- Ge2SiS6 (space group Ibam): r2SCAN ΔH$_{f}$ -0.5 eV/atom
- orthorhombic perovskite CaMnO$_{3}$: HSE06 atomic volume 10 Å^3/atom
- SrGaAsO (space group Cmcm): HSE06 theoretical E$_{g}$ 1.0 eV
- scheelite-type ScVO$_{4}$, point defect Sn$_{\mathrm{V}}$: the study of a defect (r2SCAN, against HSE06's band edges, with one trapped carrier's self-interaction removed) E$_{form}$ (mid-gap Fermi level, growth conditions favoring the defect) 1.41 eV
- In4AsP3 (space group Amm2): r2SCAN+rVV10 ρ 4.98 g/cm^3, E$_{hull}$ (compound itself excluded from the hull) 4 meV atom⁻¹, E$_{coh}$ per atom 3.38 eV/atom
- VTeSe (space group R3m): r2SCAN+rVV10 (remark: the magnetic order is undecided) magnetic moment per atom 0.3 μB per atom
- BaTeS$_{3}$ (space group Pnma): a fit to the RPA's screening (on r2SCAN's bands) range-separation parameter of the model dielectric function 1.22 Å⁻¹
- Fe$_{2}$Pt (space group I4$_{1}$/amd), point defect He$_{\mathrm{i}}$: r2SCAN single-atom helium binding energy in the host -3.01 eV, volume change on inserting one He atom 7.7 Å^3, M$_{tot}$(host cell + one He atom) − M$_{tot}$(host cell) -0.16 Bohr magnetons